DFT results

a-InGaZnO₄ (cooling rate 3 K/ps), O atom (bonded to 2 In, 1 Ga and 1 Zn at 1.91 to 2.20 Å), non-defective cell, melt-quench realization 4 by r2SCAN with semicore states (remark: such values missed their lab check; a learned potential made the glass) -> ¹⁷O C_Q 1.19 MHz